Within DFT (r2SCAN), an O atom (bonded to 1 In and 3 Zn; to 2 In and 1 Zn without the defect; 3.42 Å from the defect) at interstitial H (charge -1; as a hydroxyl; nearest metals Ga at 2.5 Å, Zn at 2.7 Å, In at 3.0 Å, In at 3.2 Å and Zn at 3.6 Å) in amorphous InGaZnO4 (remark: such values missed their lab check; a learned potential made the glass; metals trap two of the electrons, and in HSE06 such forms are almost never as stable as charge +1; includes a lasting rearrangement of the glass) is found to have a C_Q (e²qQ/h) of ¹⁷O of -1.87 MHz and an asymmetry parameter of the nuclear quadrupole interaction of 0.72.